{"formula": "one In atom on free-standing pristine monolayer 1H-WSe2, at 2% biaxial tension", "xc": "r2SCAN+rVV10", "remark": "this method missed its lab check", "binding energy at the most stable site, relative to the free atom (positive = bound) [eV]": 1.09, "transition-state energy for penetration relative to the free atom [eV]": 3.36, "energy at the most stable site relative to bulk In [eV]": 1.56, "E_f of the penetration transition state (μ_In = bulk In) [eV]": 6.01}
{"formula": "Mo", "sg": "Im-3m, cubic", "case": "Ru_Mo–S_Mo defect pair, supercell of 108 sites, pair distance 3.27 Å, ideal sites 3.15 Å apart, 4 shared host neighbours", "xc": "r²SCAN", "remark": "this method missed its lab check on indium's pairs in Cu and Ag", "binding energy of the complex (positive if association is favoured) [eV]": 0.337}